Compound & System & Theory & Remark & IS energy vs. isolated neutral passivated site + H2O(g) [eV] \\
\hline
Ge DB backed by three Ge atoms near the Ge(001)/Al2O3 interface & 0.7 Å into the Ge from interface 1, the upper (001) face of Ge against Al2O3, total charge 0, reaction: Ge-H + H2O → Ge-OH + H2 & DFT-r2SCAN & one path at one site in one model; an end point may not be fully relaxed; the path dips below its start; not checked against measurements & 0.25 \\